* beta-WP2, Sr at the W position (Sr_W), 1 in 12: HSE06 substitution energy 3.76 eV
* tetragonal Hf5Ru3 (P4/mmm), Ir at the Ru position (Ir_Ru) (site 1 of 2), 1 in 12: r2SCAN+SOC (remark: doubtful: it includes the strain energy of another functional's geometry) substitution energy -0.62 eV
* monoclinic Ni3Al8 (C2/m), Cu at the Ni position (Cu_Ni) (next to 12 Al), 1 in 9: r2SCAN+rVV10 substitution energy 0.81 eV
* CuAu-type CuInS2, Ti at the In position (Ti_In), 1 in 8: PET-OMat-S (machine-learned potential) substitution energy -1.17 eV
* hexagonal YNi2Zn3 (P6/mmm), Hf at the Y position (Hf_Y), 1 in 6: OFR2 (remark: doubtful: it includes the strain energy of another functional's geometry) substitution energy 0.68 eV
* cubic MnCoPtZn (F-43m), Ni at the Co position (Ni_Co), 1 in 8: PET-OMat-S (machine-learned potential) substitution energy -0.32 eV
* cubic TiRhCu4 (F-43m), Nb at the Ti position (Nb_Ti), 1 in 4: r2SCAN+SOC substitution energy 0.23 eV
* tetragonal CdZnGe2As4 (I-4), Si at the Ge position (Si_Ge) (site 2 of 2), 1 in 8: r2SCAN substitution energy -0.17 eV
* zincblende GaP (F-43m), W at the Ga position (W_Ga), 1 in 16: r2SCAN substitution energy 3.11 eV
* monoclinic Ca3V2O8 (C2/m), Zr at the vanadium position (Zr_V), 1 in 8: r2SCAN substitution energy 1.88 eV
* tetragonal YSi3 (I4/mmm), Ti at the Y position (Ti_Y) (17-fold site), 1 in 8: optB88-vdW (remark: doubtful: it includes the strain energy of another functional's geometry) substitution energy 1.81 eV
* triclinic MgNiZn11 (P-1), Co at the Zn position (Co_Zn) (next to 10 Zn), 1 in 22: r2SCAN (remark: doubtful) substitution energy -0.34 eV
* trigonal Nb5WC3N3 (P3m1), B at the N position (B_N) (site 2 of 3), 1 in 12: HSE06 substitution energy 2.40 eV
* beta-W, substitutional Fe (Fe_W) (12-fold site), 1 in 32: PBEsol substitution energy 0.27 eV
* orthorhombic Ba2In5Ga3 (C222), Zn at the In position (Zn_In) (site 2 of 4), 1 in 15: r2SCAN substitution energy 0.23 eV
* trigonal CaZrTeO6 (P312), N at the O position (N_O), 1 in 18: r2SCAN+D3(BJ)-ATM substitution energy 4.98 eV
* rhombohedral Cs2K2ZnSb2 (R-3m), As at the Sb position (As_Sb), 1 in 8: r2SCAN+rVV10 substitution energy 0.00 eV
* hexagonal WMo3Se8 (P-6m2), Sc at the W position (Sc_W), 1 in 4: rVV10 (remark: doubtful) substitution energy -0.61 eV
* In4Ga4As7Sb (Pm), Pb substituting for In (site 4 of 4), 1 in 8: PET-OMat-S (machine-learned potential) substitution energy 0.96 eV
* Ta4Al5 (I4/mmm), Zn substituting for Al (next to 8 Al and 4 Ta), 1 in 15: r2SCAN substitution energy 0.11 eV
* hexagonal Ti4InBiN2 (P-6m2), P at the N position (P_N), 1 in 8: vdW-DF3-opt2 (remark: doubtful: it includes the strain energy of another functional's geometry) substitution energy 2.14 eV
* Ti2AlC MAX phase, Cr at the Ti position (Cr_Ti), 1 in 16: r2SCAN+rVV10 substitution energy 1.57 eV
* stannite-type Cu2CdSnS4, Si at the S position (Si_S), 1 in 16: r2SCAN substitution energy 2.88 eV
* Ga8N5P3 (P3m1), Se substituting for N (site 1 of 5), 1 in 15: PET-OMat-S (machine-learned potential) substitution energy 0.10 eV
* rhombohedral In3Se4 (R-3m), Sb at the In position (Sb_In) (6-fold site), 1 in 12: PET-OMat-S (machine-learned potential) (remark: doubtful: it includes the strain energy of another functional's geometry) substitution energy 0.75 eV
* Ga7AlSb8 (Cm), Sn substituting for Ga (site 5 of 7), 1 in 21: MS-PBEl (remark: doubtful: it includes the strain energy of another functional's geometry) substitution energy 0.72 eV
* orthorhombic Ce2Si7 (Cmmm), Sn at the Si position (Sn_Si) (4-fold site), 1 in 28: PET-OMat-S (machine-learned potential) substitution energy 0.94 eV
* tetragonal Ta5VSn2 (P-4m2), Mo at the vanadium position (Mo_V), 1 in 4: r2SCAN substitution energy -0.25 eV
* MgAl2TiO6 (R3), P substituting for O (site 1 of 2), 1 in 24: MACE-MPA-0+D3(BJ) (machine-learned potential) substitution energy 8.73 eV
* trigonal AuSnAs (P3m1), Pb at the Sn position (Pb_Sn), 1 in 9: HSE06 (remark: doubtful: it includes the strain energy of another functional's geometry) substitution energy 0.28 eV
* δ′-NbN (P63/mmc), As at the Nb position (As_Nb), 1 in 24: MACE-MPA-0 (machine-learned potential) substitution energy 5.19 eV
* two-layer pseudowollastonite (CaSiO3), vanadium at the Si position (site 1 of 2), 1 in 6: TM (remark: doubtful: it includes the strain energy of another functional's geometry) substitution energy 2.13 eV